Calculated properties

We ran DFT-r2SCAN on Ir2CuZn3 [Cmmm] and found that its calculated density is 13.45 g/cm^3, its avg. NN distance r<sub>NN</sub> is 2.553 Å, its cell parameter a is 4.125 Å, its lattice parameter b is 12.45 Å, its unit-cell edge length c is 3.097 Å and its average distance from the Cu site to its 14 nearest neighbors is 2.743 Å.
We ran DFT-r2SCAN on CaHP [Pnma] and found that its calculated density is 2.247 g/cm^3, its avg. NN distance r<sub>NN</sub> is 1.816 Å, its cell parameter a is 7.995 Å, its lattice parameter b is 4.437 Å, its unit-cell edge length c is 6.006 Å and its avg. 1NN shell distance (P site) is 1.437 Å.
We ran DFT-PBEsol on AsAuCa [I4<sub>1</sub>md] and found that its calculated density is 7.668 g/cm^3, its avg. NN distance r<sub>NN</sub> is 2.731 Å, its cell parameter a is 4.203 Å, its unit-cell edge length c is 15.29 Å and its shortest Au nearest-neighbor distance is 2.487 Å.
We ran DFT-r2SCAN on GeRu [Pnma] and found that its calculated density is 9.807 g/cm^3, its avg. NN distance r<sub>NN</sub> is 2.494 Å, its cell parameter a is 5.926 Å, its lattice parameter b is 3.074 Å, its unit-cell edge length c is 6.457 Å and its average distance from the Ru site to its 10 nearest neighbors is 2.715 Å.
We ran DFT-r2SCAN on Ga<sub>3</sub>SbTe<sub>2</sub> [P-3m1] and found that its calculated density is 6.592 g/cm^3, its avg. NN distance r<sub>NN</sub> is 2.879 Å, its cell parameter a is 4.108 Å, its unit-cell edge length c is 10.10 Å and its average distance from the Ga site to its 6 nearest neighbors is 2.910 Å.
When Rb2LiSb [F-43m] is calculated with DFT-HSE06, the calculated density is 3.623 g/cm^3, the avg. NN distance r<sub>NN</sub> is 3.546 Å, the cell parameter a is 8.190 Å and the average distance from the Rb site to its 8 nearest neighbors is 3.546 Å.
When AsBiPSbTi<sub>4</sub> [P2/m] is calculated with DFT-r2SCAN, the calculated density is 6.782 g/cm^3, the avg. NN distance r<sub>NN</sub> is 2.547 Å, the cell parameter a is 6.483 Å, the lattice parameter b is 3.690 Å, the unit-cell edge length c is 6.775 Å and the cell angle beta (conventional cell) is 108.4 °.
We ran DFT-r2SCAN on Al4PAs2Sb [R3m] and found that its calculated density is 3.580 g/cm^3, its avg. NN distance r<sub>NN</sub> is 2.454 Å, its cell parameter a is 4.064 Å, its unit-cell edge length c is 39.95 Å and its average distance from the Al site to its 4 nearest neighbors is 2.494 Å.
When HfZrRh4 [F-43m] is calculated with DFT-r2SCAN, the calculated density is 11.60 g/cm^3, the avg. NN distance r<sub>NN</sub> is 2.728 Å, the cell parameter a is 7.307 Å and the average distance from the Rh site to its 6 nearest neighbors is 2.583 Å.
When CHf<sub>2</sub>Zn [P6<sub>3</sub>/mmc] is calculated with DFT-r2SCAN, the calculated density is 11.07 g/cm^3, the avg. NN distance r<sub>NN</sub> is 2.439 Å, the cell parameter a is 3.258 Å, the unit-cell edge length c is 14.18 Å and the average distance from the Hf site to its 3 nearest neighbors is 2.266 Å.
When Ca<sub>2</sub>PdSe [R-3m] is calculated with DFT-r2SCAN, the calculated density is 4.266 g/cm^3, the avg. NN distance r<sub>NN</sub> is 2.954 Å, the cell parameter a is 4.143 Å, the unit-cell edge length c is 20.87 Å and the average distance from the Ca site to its 6 nearest neighbors is 2.957 Å.
When CuInZr [P6<sub>3</sub>mc] is calculated with DFT-r2SCAN, the calculated density is 7.852 g/cm^3, the avg. NN distance r<sub>NN</sub> is 2.681 Å, the cell parameter a is 4.411 Å, the unit-cell edge length c is 6.768 Å and the average distance from the Cu site to its 7 nearest neighbors is 2.720 Å.
When YTi2Al4 [I4/mmm] is calculated with DFT-r2SCAN, the calculated density is 3.791 g/cm^3, the avg. NN distance r<sub>NN</sub> is 2.732 Å, the cell parameter a is 6.867 Å, the unit-cell edge length c is 5.435 Å and the average distance from the Ti site to its 10 nearest neighbors is 2.810 Å.
We ran DFT-PBEsol on CuGe<sub>4</sub>SSe<sub>4</sub> [R3m] and found that its calculated density is 5.562 g/cm^3, its avg. NN distance r<sub>NN</sub> is 2.534 Å, its cell parameter a is 3.791 Å, its unit-cell edge length c is 50.51 Å and its average distance from the Cu site to its 3 nearest neighbors is 2.201 Å.
We ran DFT-r2SCAN on AgLaMgY [F-43m] and found that its calculated density is 5.390 g/cm^3, its avg. NN distance r<sub>NN</sub> is 3.302 Å, its cell parameter a is 7.627 Å and its average distance from the Y site to its 8 nearest neighbors is 3.302 Å.
When Au<sub>4</sub>LaPd<sub>2</sub> [I4/mmm] is calculated with DFT-r2SCAN, the calculated density is 14.10 g/cm^3, the avg. NN distance r<sub>NN</sub> is 2.790 Å, the cell parameter a is 7.028 Å, the unit-cell edge length c is 5.432 Å and the average distance from the La site to its 20 nearest neighbors is 3.449 Å.